Formula	Case	Theory	Remark	Relative phase energy with the monoclinic film taken as zero [meV per formula unit]
orthorhombic antipolar HfO2 (space group No. 61, Pbca) containing aluminum on 12.5% of its cation sites and charge-balancing oxygen vacancies on 3.12% of its O sites	εxx = εyy = +2% referred to the polar phase's (111) plane, this phase's own lowest-energy orientation, one SQS realization, Hf28Al4O62	r2SCAN	not checked against measurements; the monoclinic phase is strongly distorted	54.2
tetragonal (P42/nmc) Hf0.5Zr0.5O2 with Al on 12.5% of the cation sites and compensating vacancies on 3.12% of the O sites	clamped to the polar phase's (001) plane at -2% biaxial strain, in its own lowest orientation, one quasi-random Hf14Zr14Al4O62 cell	r2SCAN+rVV10	this method missed its lab check; the tetragonal cell is distorted, and is tetragonal only on average	8.9
La-doped, O-deficient tetragonal ZrO2 (P42/nmc) with La on 12.5% of cation sites and compensating vacancies on 3.12% of O sites	εxx = εyy = -2% referred to the polar phase's (001) plane, this phase's own lowest-energy orientation, one SQS realization, Zr28La4O62	PBEsol	the same calculation in r2SCAN+rVV10 missed its lab check	-61.7
Ga-doped, O-deficient tetragonal ZrO2 (P42/nmc) with Ga on 12.5% of cation sites and compensating vacancies on 3.12% of O sites	εxx = εyy = -2% referred to the polar phase's (111) plane, this phase's own lowest-energy orientation, one SQS realization, Zr28Ga4O62	r2SCAN+rVV10	this method missed its lab check; the monoclinic phase is strongly distorted; the tetragonal cell is distorted, and is tetragonal only on average	-62.4